Simulation summary

Within B3LYP-D4/C-PCM, the fourth intermediate in the aqueous cleavage of the Si-N bond of Si(NHSiH3)2F-NHSiH3 (a cluster model of silicon nitride) by acid hydrolysis with H3O⁺ (3 further explicit waters, etchant at 1 mol/L, associative path; at this point: adduct) is found to have a Si–N_LG distance (LG: leaving group) of 1.980 Å, a Si–O distance to the incoming group of 1.659 Å and an entering group–reaction centre–leaving group bond angle of 85 degrees.
Within B3LYP-D4/C-PCM, transition state 1 of the Si(OH)3-NHSiH3 + HF2⁻ reaction in water (Si-N cleavage, silicon nitride cluster model) (no further explicit waters, etchant at 1 mol/L, associative path; at this point: Si-F forms) is found to have a Si–N_LG distance (LG: leaving group) of 1.722 Å, a magnitude of the imaginary vibrational frequency of 107 1/cm, an interatomic distance r(Si-F) for the developing bond of 2.092 Å and an entering group–reaction centre–leaving group angle of 84 degrees.
transition state 1 of the Si(OH)3-NHSi(OH)3 + H2PO4⁻ reaction in water (Si-N cleavage, silicon nitride cluster model) (3 further explicit waters, etchant at 1 mol/L, associative path; at this point: Si-O forms) was studied in B3LYP-D4/C-PCM, where its Si–N_LG distance (LG: leaving group) equals 1.848 Å, its magnitude of the imaginary vibrational frequency equals 177 1/cm, its interatomic distance r(Si-O) for the developing bond equals 2.308 Å and its entering group–reaction centre–leaving group angle equals 78 degrees.
the second transition state in the aqueous cleavage of the Si-N bond of Si(NHSiH3)2(NH2)-NHSiH3 (a cluster model of silicon nitride) by HF with HCl (3 further explicit waters, etchant at 1 mol/L, its parts already together, associative path; at this point: H transfer) was studied in B3LYP-D4/C-PCM, where its Si–N_LG distance (LG: leaving group) equals 1.729 Å and its magnitude of the imaginary vibrational frequency equals 661 1/cm.
the fifth intermediate in the aqueous cleavage of the Si-N bond of Si(NHSiH3)F2-NHSiH3 (a cluster model of silicon nitride) by two HF (3 further explicit waters, etchant at 1 mol/L, its parts already together, associative path; at this point: adduct) was studied in B3LYP-D4/C-PCM, where its Si–N_LG distance (LG: leaving group) equals 1.932 Å, its Si–O distance to the incoming group equals 1.750 Å and its entering group–reaction centre–leaving group bond angle equals 92 degrees.
the third transition state in the aqueous cleavage of the Si-N bond of Si(NHSiH3)(NH2)2-NHSiH3 (a cluster model of silicon nitride) by F⁻ with NH4⁺ (3 further explicit waters, etchant at 1 mol/L, its parts already together, associative path; at this point: Si-N breaks) was studied in B3LYP-D4/C-PCM, where its Si–N_LG distance (LG: leaving group) equals 2.473 Å and its magnitude of the imaginary vibrational frequency equals 132 1/cm.